DFT results

a-GaZnO (Ga:Zn = 1:1), Ga atom (bonded to 5 O at 1.95 to 2.02 Å), defect-free, quenched sample 5 by r²SCAN with semicore states (remark: such values missed their lab check; a learned potential made the glass) -> ⁷¹Ga quadrupolar coupling constant C_Q 18.4 MHz
a-InGaO (In:Ga = 1:2), Ga atom (neighbours O at 1.84, 1.86, 1.88 and 1.91 Å; nearest metal In at 2.94 Å; 2.38 Å from the defect) at interstitial H (charge +1; as a hydroxyl; nearest metals Ga at 2.4 Å, Ga at 2.5 Å, In at 2.5 Å, Ga at 2.6 Å and In at 2.8 Å) by LAK on r²SCAN geometries (remark: such values missed their lab check; a learned potential made the glass) -> ⁷¹Ga quadrupolar coupling constant C_Q 27.6 MHz, quadrupolar asymmetry parameter ηQ 0.39
a-InGaO (In:Ga = 1:5), Ga atom (bonded to 4 O; to 5 O without the defect; 2.22 Å from the defect) at an O vacancy (charge +2; the missing O was bonded to 3 Ga; nearest metals Ga at 2.2 Å, Ga at 2.6 Å, Ga at 2.9 Å, Ga at 3.1 Å and Ga at 3.1 Å) by HSE06 on r²SCAN geometries (remark: such values missed their lab check; a learned potential made the glass) -> ⁷¹Ga quadrupolar coupling constant C_Q -16.2 MHz
non-crystalline Ga2O3, Ga atom (bonded to 5 O; 3.10 Å from the defect) at interstitial H (charge -1; as H on metal; nearest metals Ga at 1.5 Å, Ga at 2.4 Å, Ga at 3.1 Å, Ga at 3.2 Å and Ga at 3.3 Å) by LAK on r²SCAN geometries (remark: such values missed their lab check; a learned potential made the glass; usually not the lowest form at this charge) -> ⁷¹Ga quadrupolar coupling constant C_Q 11.6 MHz